According to r2SCAN with HSE06 band edges, wurtzite boron phosphide in #186 has a p type limit above valence band of -1.25 eV and a n type limit below conduction band of -0.94 eV. According to r²SCAN, UCu$_4$Ag(110) surface in #216 (terminated by UCu$_2$Ag over 2 Cu) has a work function of 3.02 eV. At the r2SCAN+rVV10 with HSE06 band edges level, the Sb$_{\mathrm{Ca}}$ defect in CaAgSbTe$_3$ in #11 (in the growth regime where the defect forms most readily) shows a formation energy with Fermi level at valence band top (charge +1) of -0.28 eV, a formation energy with Fermi level at valence band top (charge 0) of 0.34 eV and a formation energy with Fermi level at valence band top (charge -1) of 1.23 eV. At the r2SCAN+rVV10 level, Ba$_2$TiSe$_4$(001) surface in #11 (terminated by Ba over Se, from the bulk band edges) shows an ionization energy of 4.40 eV. According to HSE, a Li$_{\mathrm{i}}$-S$_{\mathrm{O}}$ pair in beta-gallium(III) oxide has a binding energy (positive if they attract) (Fermi level at mid-gap) of 0.03 eV, a binding energy (positive if they attract) (Fermi level at the conduction band's bottom) of 0.03 eV and a binding energy (positive if they attract) (between neutral defects) of 0.03 eV. According to r2SCAN+rVV10 with HSE06 band edges, the v$_{\mathrm{Sb}}$ defect in CdSnSbP in #9 (in the growth regime where the defect forms most readily) (remark: further charges may be stable) has a formation energy with Fermi level at valence band top (charge 0) of 1.66 eV and a formation energy with Fermi level at valence band top (charge -1) of 1.83 eV. At the r²SCAN level, the neutral v$_{\mathrm{Ba}}$ defect in barium metatantalate in #55 (Ba-rich conditions) shows a formation energy of 10.52 eV. According to r2SCAN+rVV10, BeSnF4 in P21/m has a formation energy of -2.98 eV per atom. At the HSE level, a F$_{\mathrm{i}}$-W$_{\mathrm{In}}$ pair in IGZO in #10 (long-range-ordered alloy) shows a transition level above valence band (+2/+1) of 2.31 eV and a transition level below conduction band (+2/+1) of 0.67 eV. At the r2SCAN with HSE06 band edges level, the v$_{\mathrm{O}}$ defect in K$_2$Ge(IO$_3$)$_6$ in #148 (18f (0.06, 0.54, 0.12)) (remark: further charges may be stable) shows a zero phonon line (electron capture at charge +2) of 2.64 eV, a relaxation energy (electron capture at charge +2) of 2.01 eV, a mean phonon energy (electron capture at charge +2) of 18 meV, a lower bound on the Huang Rhys factor (electron capture at charge +2) of 109.1 and a classical barrier to nonradiative capture (electron capture at charge +2) of 0.05 eV. At the r2SCAN with HSE06 band edges level, F on O's site in CsCdP3O9 in Pnma (site 4c at 0.36 0.25 0.57) shows a transition level above valence band (+1/-1) of 4.17 eV and a transition level below conduction band (+1/-1) of 2.25 eV. At the PBE0 level, a Ti$_{\mathrm{Hf}}$-Sr$_{\mathrm{Hf}}$ pair in ordered Hf$_{0.5}$Zr$_{0.5}$O$_2$ in #7 (long-range-ordered alloy) (remark: the host may rearrange around Sr_Hf–Ti_Hf(0)) shows a binding energy (positive if they attract) (Sr_Hf(0) + Ti_Hf(0) → Sr_Hf–Ti_Hf(0)) of 0.72 eV. According to r2SCAN with HSE06 band edges, Cl on O's site in KZn2(BO3)Cl2 in R32 has a transition level above valence band (+1/-1) of 3.81 eV and a transition level below conduction band (+1/-1) of 1.77 eV. At the r2SCAN with HSE06 band edges level, the Sn$_{\mathrm{Zn}}$ defect in Zn$_2$SnSiAs$_4$ in #82 (crystallographic site 2a located at 0, 0, 0) shows a transition level above valence band (+2/+1) of 1.13 eV, a transition level below conduction band (+2/+1) of 0.24 eV, a transition level above valence band (+1/0) of 1.24 eV and a transition level below conduction band (+1/0) of 0.12 eV. At the r²SCAN level, a H$_{\mathrm{i}}$-Ge$_{\mathrm{Ga}}$ pair in wurtzite gallium nitride shows a binding energy (positive if they attract) (Ge_Ga(+1) + H_i(+1) → Ge_Ga–H_i(+2)) of -0.44 eV and a binding energy (positive if they attract) (Ge_Ga(+1) + H_i(-1) → Ge_Ga–H_i(0)) of 0.71 eV. At the r2SCAN with HSE06 band edges level, the Mg$_{\mathrm{Y}}$ defect in Y$_3$CuSiS$_7$ in #173 (in the growth regime where the defect forms most readily) (remark: further charges may be stable) shows a formation energy with Fermi level in mid gap of 0.70 eV.